First-principles data

As measured, GaInO3 (β-Ga2O3 type, C2/m) has a band gap of 3.3 eV (approximate). At the GGA-PBEsol level, hexagonal GaInO₃ (P6₃/mmc) shows a calculated lowest direct bandgap of 1.602 eV. At the SevenNet-0 (machine-learned potential) level, cubic PtPdSi (F-43m) shows an E_f of -0.72 eV per atom. At the GGA-PBEsol level, trigonal Al₃AsSb₂ (P3m1) (+3% shear, axes [0001] and [1-100]) shows a wavenumber of the lowest-lying optical phonon at the Brillouin zone centre (negative if imaginary) of 43.67 cm-1. Experimentally, MgTe (P63mc) has a band gap of 3.49 eV (β, wurtzite, direct). According to PBE0@PBE, wurtzite MgTe (P6₃mc) has a calculated lowest direct bandgap of 3.820 eV. According to optB86b-vdW, orthorhombic MnPtPdNi (Pmmm) has an E_f of -0.20 eV per atom. At the SevenNet-l3i5 (machine-learned potential) level, tetragonal LiAg₂AsO₄ (I-42m) shows an E_f of -0.98 eV per atom. According to GW (G0W0 from PBE), half-Heusler TiCoSb (F-43m) (+2.4% biaxial strain in the (111) plane) has a calculated electronic band gap of 1.29 eV. According to GGA-PBE, rhombohedral CsBe₂BO₃F₂ (R32) (remark: without LO-TO splitting) has an ω_max(Γ) of 1260 cm-1.